Simulation summary

We ran SevenNet-0 (machine-learned potential) on O6PdTa2 (Cmmm) and found that its energy relative to the P42/mnm order is 54.84 meV/atom.
We ran LDA on MgIr2O6 (P-421m) (remark: doubtful: it includes the strain energy of another functional's geometry) and found that its energy relative to the P42/mnm order is 74.87 meV/atom.
We ran HSE12 on C2Mn6O (Cmmm) (remark: doubtful: it includes the strain energy of another functional's geometry) and found that its energy relative to the P42/mnm order is -73.11 meV/atom.